{"compound": "a-InGaZnO4", "system": "O atom (bonded to 2 Ga and 2 Zn; 3.77 Å from the defect) at an O vacancy (charge 0; the missing O was bonded to 1 In, 1 Ga and 1 Zn; nearest metals Ga at 1.8 Å, In at 2.1 Å, Zn at 2.4 Å, Ga at 2.8 Å and Ga at 3.2 Å)", "method": "DFT-r2SCAN", "remark": "not checked against measurements; a learned potential made the glass; it may ionize in a larger cell; with the core hole its sign may differ", "initial-state O 1s binding-energy shift (relative to its element's mean in the defect-free film) [eV]": -0.13, "initial-state O 1s binding-energy shift (relative to the same atom without the defect) [eV]": 0.02}